Simulation summary

1. FeGeO3 clinopyroxene (C2/c): r2SCAN+U percent change of axes for 1 percent of volume (a) 0.35, percent change of axes for 1 percent of volume (b) 0.42, percent change of axes for 1 percent of volume (c) 0.33
2. Cr2FeSe4 (C2/m): r²SCAN percent change of axes for 1 percent of volume (a) 0.32, percent change of axes for 1 percent of volume (b) 0.29, percent change of axes for 1 percent of volume (c) 0.31
3. MnMgGe (P4/nmm): r²SCAN percent change of axes for 1 percent of volume (a) 0.36, percent change of axes for 1 percent of volume (c) 0.28
4. Ir4Si5 (P21/m): r²SCAN percent change of axes for 1 percent of volume (a) 0.35, percent change of axes for 1 percent of volume (b) 0.36, percent change of axes for 1 percent of volume (c) 0.30
5. Ta3Se4 (P63/m): r²SCAN percent change of axes for 1 percent of volume (a) 0.46, percent change of axes for 1 percent of volume (c) 0.09
6. ordered MgTe0.2Se0.8 (I-4m2): r2SCAN+rVV10 percent change of axes for 1 percent of volume (a) 0.32, percent change of axes for 1 percent of volume (c) 0.36
7. YSi2 (C2/m): r²SCAN percent change of axes for 1 percent of volume (a) 0.31, percent change of axes for 1 percent of volume (b) 0.21, percent change of axes for 1 percent of volume (c) 0.43
8. GeSb2Te4 (R3m): r2SCAN+rVV10 percent change of axes for 1 percent of volume (a) 0.22, percent change of axes for 1 percent of volume (c) 0.57